r²SCAN+rVV10 gives K3Cr2HfSe6 (No. 12) a field gradient Vzz (Cr) of -2.49 ×10²¹ V/m², a field gradient's asymmetry (Cr) of 0.35, a quadrupole coupling size (Cr) of 9.02 MHz, a highest NQR line (Cr) of 4.60 MHz, a field gradient Vzz (Hf) of 6.18 ×10²¹ V/m² and a field gradient's asymmetry (Hf) of 0.66.
r²SCAN predicts that CaIn (No. 65) has a resistivity times mean free path along worst axis of 39.3 ×10⁻¹⁶ Ω m².
r²SCAN predicts that Mg6AgGa (I4/mmm) has a resistivity times mean free path along worst axis of 11.2 ×10⁻¹⁶ Ω m².
r²SCAN+rVV10 gives NaTl3In2Cl6 (No. 12) a quadrupole coupling size (In) of 50.9 MHz and a highest NQR line (In) of 8.35 MHz.
r²SCAN+rVV10 gives Cs2HfSeS2 (Cmcm) an electrons per atom (filled shells, Cs 5p) of 6.0, a band centre from the valence band top (filled shells, Cs 5p) of -7.89 eV, an electrons per atom (filled shells, Hf 5d) of 2.7, an electrons per atom (filled shells, Se 4p) of 4.9, a band centre from the valence band top (filled shells, Se 4p) of -1.00 eV and an electrons per atom (filled shells, S 3p) of 4.9.
r²SCAN+U predicts that Ra2NbVO6 (I4/mmm) has a distance to the next valence band of its spin of 0.00 eV.
r²SCAN gives Ca2InO3F (No. 129) a mean Bader charge (Ca) of 1.61 e, a mean Bader charge (In) of 1.94 e, a mean Bader charge (O) of -1.43 e and a mean Bader charge (F) of -0.87 e.
r²SCAN predicts that Zr4NiIr (No. 97) has a unscreened plasma energy of free electrons of 3.03 eV, a least unscreened plasma energy over polarisations of 2.84 eV, a lowest plasmon of 16.28 eV, a plasmonic quality −ε1/ε2 at 633 nm of 0.17, a sunlight absorbed by an opaque piece of 37 % and a daylight through a 10 nm film of 20 %.
r²SCAN gives La2ScPt4Ga3 (No. 115) a formation energy of -1.11 eV/atom.
r²SCAN+rVV10 predicts that C17H17NO4Zn (No. 5) has a bulk over shear modulus of 2.50, a longitudinal sound speed of 3.45 km/s, a transverse sound speed of 1.76 km/s, a mean sound speed of 1.98 km/s, a Debye temperature of 277 K and a minimum lattice thermal conductivity of 0.86 W/(m K).
r²SCAN+rVV10 gives Rb2HfSe3 (No. 63) a mean Bader charge (Rb) of 0.82 e, a mean Bader charge (Hf) of 2.02 e and a mean Bader charge (Se) of -1.22 e.
r²SCAN+rVV10 predicts that CaUAs2 (R-3m) has a volume of 25.9 Å³/atom.
r²SCAN gives Na2AgZrF8 (No. 65) a volume of 14.7 Å³/atom.
r²SCAN+rVV10 shifted to the HSE06 gap predicts that K2CuAuCl6 (No. 139) has an onset of direct absorption at 10 per μm of 0.65 eV and an efficiency of an ideal solar cell 0.5 μm thick by direct absorption of 14.0 %.
r²SCAN+rVV10 predicts that Pa2OBr8 (No. 71) has a field gradient Vzz (Pa) of 46.4 ×10²¹ V/m², a field gradient's asymmetry (Pa) of 0.44, a field gradient Vzz (O) of -1.61 ×10²¹ V/m², a field gradient's asymmetry (O) of 0.28, a quadrupole coupling size (O) of 0.995 MHz and a highest NQR line (O) of 0.294 MHz.
r²SCAN+U predicts that TlFeO3 (Pnma) has a sizes of spin moments (with spin-orbit coupling, Fe) of 3.96 μB.
HSE06 gives CsNaOs2O8 (No. 164) a sizes of the largest moments within atomic spheres (Os) of 0.32 μB and a sizes of the largest moments within atomic spheres (O) of 0.11 μB.
r²SCAN+rVV10 gives AgBiSe2 (No. 43) an elastic constant (C44) of 15.2 GPa, an elastic constant (C55) of 15.8 GPa and an elastic constant (C66) of 16.0 GPa.
r²SCAN+rVV10 predicts that SrB2Br8 (No. 15) has a hole mass (along b) of 5.4 m_e and a hole mass (at 11° from a) of 25 m_e.
r²SCAN predicts that Heusler Co2MnGa (No. 225) has an interband ε2 (3 eV) of 33 and an interband ε2 (5 eV) of 6.9.
r²SCAN predicts that Li2Ca3BiO6 (No. 12) has a mean Bader basin volume (Li) of 3.6 Å³, a mean Bader basin volume (Ca) of 11.2 Å³, a mean Bader basin volume (Bi) of 15.7 Å³ and a mean Bader basin volume (O) of 16.0 Å³.
r²SCAN gives Rh3Ir4 (No. 139) a nearest neighbours (Ir–Ir) of 2.69 Å, a nearest neighbours (Rh–Ir) of 2.70 Å and a nearest neighbours (Rh–Rh) of 2.71 Å.
r²SCAN gives Pt2ZrAl (No. 194) a unscreened plasma energy of free electrons of 4.22 eV, a least unscreened plasma energy over polarisations of 3.14 eV, a lowest plasmon of 14.01 eV, a sunlight absorbed by an opaque piece of 52 %, a daylight through a 10 nm film of 33 % and a width of hyperbolic range of 0.12 eV.
r²SCAN gives LaHfTaIr2 (No. 119) a mean Bader charge (La) of 1.50 e, a mean Bader charge (Hf) of 1.52 e, a mean Bader charge (Ta) of 1.11 e and a mean Bader charge (Ir) of -2.06 e.